Computed values

With HSE06 hybrid DFT, we obtain for tin at the sulfur position (Sn_S) in stibnite Sb2S3 [Pnma] (4c Wyckoff site, 3 Sb neighbors at an average of 2.75 Å, chemical potentials referenced to the elemental phases (Δμi = 0)) (remark: not checked against measurements) a defect formation energy at mid-gap of 1.53 eV, a lowest-formation-energy charge state at midgap of 0.00 e, a defect formation energy at the valence band maximum (q = +4) of -1.97 eV, a defect formation energy at the valence band maximum (q = 0) of 1.53 eV and a defect formation energy at the valence band maximum (q = -2) of 4.37 eV.
Calculations on H on Se's site in Ge4Se3S [P-1] (an ordered alloy, on the 2i site with 3 Ge neighbours at a mean 2.57 Å, with the pure elements as reservoirs) with HSE06 hybrid DFT (remark: not checked against measurements) yield a defect formation energy at mid-gap of 1.89 eV, a lowest-formation-energy charge state at midgap of -1 e, a defect formation energy at the valence band maximum (q = +1) of 1.37 eV and a defect formation energy at the valence band maximum (q = -1) of 2.62 eV.
Calculations on the tantalum interstitial (Ta_i) in Ga3AlP4 [P-43m] (ordered compound, μi set to the pure elements) with r2SCAN with HSE06 band edges (remark: a lower state may be missing; not checked against measurements) yield a defect formation energy at mid-gap of 3.99 eV and a lowest-formation-energy charge state at midgap of 1 e.
Calculations on chromium at the cadmium position (Cr_Cd) in Mg3CdTe4 [P-43m] (ordered compound, μi set to the pure elements) with r2SCAN+rVV10 with HSE06 band edges (remark: not checked against measurements) yield a defect formation energy at mid-gap of 1.22 eV and a lowest-formation-energy charge state at midgap of 0.00 e.
With HSE06 hybrid DFT, we obtain for iridium at the magnesium position (Ir_Mg) in MgZn7Se8 [F-43m] (ordered compound, μi set to the pure elements) (remark: a hybrid suits this metal reservoir poorly; not checked against measurements) a defect formation energy at mid-gap of 4.27 eV, a lowest-formation-energy charge state at midgap of 0.00 e, a defect formation energy at the valence band maximum (q = +2) of 3.26 eV, a defect formation energy at the valence band maximum (q = +1) of 3.49 eV, a defect formation energy at the valence band maximum (q = 0) of 4.27 eV and a defect formation energy at the valence band maximum (q = -1) of 6.63 eV.
With r2SCAN+rVV10 with HSE06 band edges, we obtain for the tungsten interstitial (W_i) in antimonselite (Sb2Se3) (Δμi = 0 for all elements, relative to the elemental phases) (remark: a lower state may be missing; not checked against measurements) a defect formation energy at mid-gap of 1.84 eV and a lowest-formation-energy charge state at midgap of 3 e.
With rev-vdW-DF2 with HSE06 band edges, we obtain for cobalt at the magnesium position (Co_Mg) in MgZnSe2 [P-4m2] (ordered compound, μi set to the pure elements) (remark: not checked against measurements) a defect formation energy at mid-gap of 2.79 eV and a lowest-formation-energy charge state at midgap of 0.00 e.
With rev-vdW-DF2 with HSE06 band edges, we obtain for the silver interstitial (Ag_i) in rhombohedral BaTiO3 (Δμi = 0 for all elements, relative to the elemental phases) (remark: a lower state may be missing; not checked against measurements) a defect formation energy at mid-gap of 5.38 eV and a lowest-formation-energy charge state at midgap of 1 e.
With r2SCAN with HSE06 band edges, we obtain for the zinc interstitial (Zn_i) in InAlP2 [P-4m2] (Δμi = 0 for all elements, relative to the elemental phases) (remark: a lower state may be missing; not checked against measurements) a defect formation energy at mid-gap of 1.89 eV and a lowest-formation-energy charge state at midgap of 2 e.
Calculations on silicon at the arsenic position (Si_As) in InAl3As4 [P-43m] (ordered compound, μi set to the pure elements) with r2SCAN with HSE06 band edges (remark: not checked against measurements) yield a defect formation energy at mid-gap of 1.74 eV and a lowest-formation-energy charge state at midgap of -1 e.
With r2SCAN+rVV10 with HSE06 band edges, we obtain for the tungsten interstitial (W_i) in 2H-MoTe2 [P6_3/mmc] (Δμi = 0 for all elements, relative to the elemental phases) (remark: a lower state may be missing; not checked against measurements) a defect formation energy at mid-gap of 3.21 eV and a lowest-formation-energy charge state at midgap of 1 e.
Calculations on selenium at the sulfur position (Se_S) in zinc-blende ZnS [F-43m] (Δμi = 0 for all elements, relative to the elemental phases) with HSE06 hybrid DFT (remark: not checked against measurements) yield a defect formation energy at mid-gap of 0.33 eV, a lowest-formation-energy charge state at midgap of 0.00 e and a defect formation energy at the valence band maximum (q = 0) of 0.33 eV.
Calculations on the gold interstitial (Au_i) in ordered inverse spinel Zn2SnO4 [P4_122] (Δμi = 0 for all elements, relative to the elemental phases) with r2SCAN with HSE06 band edges (remark: a lower state may be missing; not checked against measurements) yield a defect formation energy at mid-gap of 3.02 eV and a lowest-formation-energy charge state at midgap of 1 e.
Calculations on Rh on Y's site in rhombohedral YOF [R-3m] (with the pure elements as reservoirs) with rev-vdW-DF2 with HSE06 band edges (remark: not checked against measurements) yield a defect formation energy at mid-gap of 9.85 eV and a lowest-formation-energy charge state at midgap of -1 e.
Calculations on Ir on Zn's site in MgZn3Se4 [P-43m] (an ordered alloy, in the growth that favours it most, with chemical potentials relative to the elements of 0 eV for Ir and -1.08 eV for Zn) with r2SCAN with HSE06 band edges (remark: not checked against measurements) yield a defect formation energy at mid-gap of 2.54 eV.
With r2SCAN with HSE06 band edges, we obtain for platinum at the aluminum position (Pt_Al) in InAl3P4 [P-43m] (ordered compound, μi set to the pure elements) (remark: not checked against measurements) a defect formation energy at mid-gap of 2.40 eV and a lowest-formation-energy charge state at midgap of 0.00 e.
With r2SCAN with HSE06 band edges, we obtain for nitrogen at the selenium position (N_Se) in Zn4SeS3 [P-43m] (ordered compound, μi set to the pure elements) (remark: not checked against measurements) a defect formation energy at mid-gap of 2.24 eV and a lowest-formation-energy charge state at midgap of -1 e.
With r2SCAN+rVV10 with HSE06 band edges, we obtain for bromine at the sulfur position (Br_S) in 3R-MoS2 [R3m] (site 3a, first shell 3 × Mo at 2.40 Å on average, μi = μi(elemental)) (remark: not checked against measurements) a defect formation energy at mid-gap of 1.51 eV and a lowest-formation-energy charge state at midgap of 1 e.
Calculations on lithium at the aluminum position (Li_Al) in GaAl7N8 [Cm] (ordered compound, not a random alloy, Wyckoff site 2a, 4 × N at d_avg = 1.90 Å, Δμi = 0 for every element i (relative to the pure element)) with HSE06 hybrid DFT (remark: a lower state may be missing; not checked against measurements) yield a defect formation energy at mid-gap of 4.05 eV, a lowest-formation-energy charge state at midgap of -2 e, a defect formation energy at the valence band maximum (q = -1) of 7.54 eV and a defect formation energy at the valence band maximum (q = -2) of 9.28 eV.
With r2SCAN with HSE06 band edges, we obtain for cobalt at the silicon position (Co_Si) in Si2CN4 [Aea2] (Δμi = 0 for all elements, relative to the elemental phases) (remark: not checked against measurements) a defect formation energy at mid-gap of 4.40 eV and a lowest-formation-energy charge state at midgap of -1 e.
Calculations on Cu on Al's site in zinc-blende AlP [F-43m] (with the pure elements as reservoirs) with r2SCAN with HSE06 band edges + a polaron self-interaction correction (remark: not checked against measurements) yield a defect formation energy at mid-gap of 2.78 eV and a lowest-formation-energy charge state at midgap of -1 e.
With r2SCAN with HSE06 band edges, we obtain for Ge on Mg's site in MgZnO2 [Pmc21] (an ordered alloy, with the pure elements as reservoirs) (remark: not checked against measurements) a defect formation energy at mid-gap of 1.69 eV and a lowest-formation-energy charge state at midgap of 2 e.